{"compound": "formation of [MnF(H₂O)₅]²⁺ from [Mn(H₂O)₆]³⁺ and F⁻ in aqueous solution with release of H₂O", "method": "r2SCAN-D4/SMD//B3LYP-D4 with no outer waters", "remark": "the same calculation in ωB97M-V/SMD missed its lab check; the method's mean absolute error on like measurements is 8.8 log units", "log K for binding at 25 °C": 31.2}
{"compound": "a-Si₃N₄ with 4.3 NH₂/nm² and 4.3 NH/nm²", "system": "H2O adsorbed on a full inhibitor layer of hexafluoroacetylacetone (enol) (bound by Hhfac + NH2* → C5HO2F6* + NH3; 1.7 per nm²), 1.16 nm² periodic slab model", "method": "transition-state theory on rev-vdW-DF2//r2SCAN+rVV10", "remark": "r2SCAN+rVV10 missed its lab check on layers' densities and losses; one patch of a glass that a learned potential made; the slab has a lower form", "log10 of the molecular desorption rate constant in s⁻¹ at 150 °C": 12.9}